First-principles data

We ran MACE-MPA-0 (machine-learned potential) on Er1 Na1 Te2 (space group No. 166) and found that its isotropic shear modulus μ (Hill approximation) is 19.16 GPa, its Hill Young's modulus E_H is 46.98 GPa, its single-crystal elastic constant C11 is 65.99 GPa, its single-crystal elastic constant C12 is 16.12 GPa, its single-crystal elastic constant C13 is 14.07 GPa and its single-crystal elastic constant C33 is 42.54 GPa.
We ran HISS on Cr2 Pd3 Pt3 (space group No. 69) (remark: not the ground state) and found that its calculated energy gap is 0.00 eV.
When AuCu3-type YSn3 (space group Pm-3m) is calculated with DFT (LDA) (remark: without LO-TO splitting), the highest phonon wavenumber at q = 0 (without LO–TO splitting) is 157 1/cm.
When Co1 Ni3 Si4 V4 (space group No. 25) is calculated with DFT-PBEsol, the density of states within about 0.4 eV of the Fermi energy is 0.665 states/eV per atom, the isotropic shear modulus μ (Hill approximation) is 66.27 GPa, the Hill Young's modulus E_H is 177.7 GPa, the ν (Hill average) is 0.341, the polycrystalline P-wave velocity is 6.905 km s⁻¹ and the v_t (polycrystal) is 3.392 km s⁻¹.
When Lu1 Sc1 Si1 (space group No. 139) is calculated with DFT-r2SCAN, the average volume per atom is 21.8 Å³/atom.
When Co1 Ni1 Rh1 V1 (space group No. 47) is calculated with PBEsol+DMFT, the maximum PM-phase persistent d-shell moment is 0.409 μ_B, the largest equal-time local magnetic moment of any d shell is 1.856 μ_B and the ratio of the quasiparticle effective mass to the band mass is 1.605.
When Sr6IrO (space group P-31m) (+0.8% uniaxial strain along [0001]) is calculated with vdW-DF2, the average volume per atom is 39.8 Å³/atom.
When Cr1 Ni1 P1 Pt4 (space group No. 123) is calculated with DFT-PBEsol, the v_t (polycrystal) is 2.261 km s⁻¹ and the Debye temperature from elastic constants is 313.2 K.
We ran DFT-r2SCAN on Ba1 Bi1 Cu1 S3 (space group No. 11) (+0.75% [010] uniaxial strain) and found that its lattice parameter along the a axis is 8.680 angstrom, its unit-cell edge length b is 4.086 angstrom, its lattice parameter c is 8.868 angstrom, its density is 5.516 g/cm^3, its average distance from each atom to its closest neighbor is 2.647 angstrom and its distance from sulfur to the closest atom in its first coordination shell is 2.360 angstrom.
When La1 O12 Sb2 Sn2 Y1 (space group No. 157) ((0001) plane strained biaxially by +2.25%, remaining dimensions unchanged) is calculated with DFT-r2SCAN, the elastic strain energy is 15.47 meV per atom and the mean in-plane normal stress in the tension-positive convention is 7.987 GPa.
When Co1 Mn1 V6 (space group No. 65) (ordered Cmmm structure) is calculated with DFT-r2SCAN, the density of states within about 0.4 eV of the Fermi energy is 0.851 states/eV per atom and the energy per atom referenced to the P4/mmm atomic arrangement is -0.341 meV per atom.
When Al3 C2 N1 Ti6 (space group No. 182) (+1.5% equibiaxial strain in (0001)) is calculated with DFT-PBEsol, the average volume per atom is 13.7 Å³/atom.